According to DFT-r2SCAN, CdNiSe2(11-20) (space group R3m, #160) (8.2 Å thick film) (remark: doubtful: it includes the strain energy of another functional's geometry) has a surface energy of 0.42 J/m². According to DFT-r2SCAN, a neutral vacancy on the indium sublattice (VIn) in ordered In0.25Ga0.75N (space group P3m1, #156) (32-atom simulation cell, with respect to the elemental phases) (remark: doubtful: it includes the strain energy of another functional's geometry) has a formation energy of 5.61 eV.